DFT results

Task: estimate the GGA-PBEsol result for Al4InN6Sc (space group Cm) (-1.5% equibiaxial strain in (010)).
Answer: lattice constant a 5.547 Å, lattice constant b 9.922 Å, lattice constant c 5.035 Å, density 4.215 g/cm³, mean distance to the nearest neighbour 1.922 Å and shortest distance from N to its first shell of neighbours 1.874 Å

Q: What does PBE+D3(BJ) give for VSn2S3Se3 (space group P3m1) (-2.4% uniaxial strain along [1-100])?
A: The lattice constant a is 3.559 Å, the lattice constant c is 17.61 Å, the density is 5.260 g/cm³, the mean distance to the nearest neighbour is 2.547 Å, the shortest distance from S to its first shell of neighbours is 2.542 Å and the longest distance from S to its first shell of neighbours is 2.573 Å.

Task: estimate the PBE+D3(BJ) result for NbS8W3 (space group P-6m2).
Answer: lattice constant a 3.188 Å, lattice constant c 24.08 Å, density 7.058 g/cm³, mean distance to the nearest neighbour 2.421 Å, shortest distance from W to its first shell of neighbours 2.413 Å and longest distance from W to its first shell of neighbours 2.414 Å

Task: estimate the GGA-PBE result for Ge7Pb (space group P3m1) (ε_[1-100] = +2.4%, uniaxial).
Answer: lattice constant a 4.236 Å, lattice constant c 13.83 Å, density 5.613 g/cm³, mean distance to the nearest neighbour 2.539 Å, shortest distance from Pb to its first shell of neighbours 2.691 Å and longest distance from Pb to its first shell of neighbours 2.766 Å